Computed values

Calculations on the (013) surface of TaCoSi (Pnma) (no spin) with r²SCAN yield a surface energy of 2.94 J/m².
With r2SCAN+rVV10, we obtain for B4As4S7 (P-1, #2) an energy of formation of -0.30 eV per atom.
Calculations on a (11-1) slab of Al20Ga3Zn18As19S20 (Cm, #8) with r²SCAN yield a surface energy of 0.65 J/m².
With r²SCAN, we obtain for AuCuCa (Pnma, #62) an energy of formation of -0.52 eV per atom.
Calculations on TiSn27O42 (R3) with rev-vdW-DF2 yield a calculated band gap of 2.00 eV.
With r²SCAN, we obtain for the (110) surface of MnFe2B (Pnma) a work function of 4.51 eV.
Calculations on W2NiO7 (P2/c, #13) with r2SCAN+U+rVV10 yield a shear modulus of 56 GPa and a Young's modulus of 140 GPa.
With r2SCAN+U, we obtain for Mn2Co2Mg3O8 (C2/m, #12) a net moment of 0.00 μB per atom.